Simulation summary

Crystal & Symmetry & Case & Theory & Remark & Formation energy [eV] \\
\hline
LiNO3 & R-3c & neutral N-on-Li antisite, 40-atom cell, from the pure elements & DFT (PBEsol) & - & 10.34 \\
HfTiSi4 & F222 & neutral Si vacancy (14-fold site), 36-atom cell, from the pure elements & DFT (PBE) & doubtful: it includes the strain energy of another functional's geometry & 2.15 \\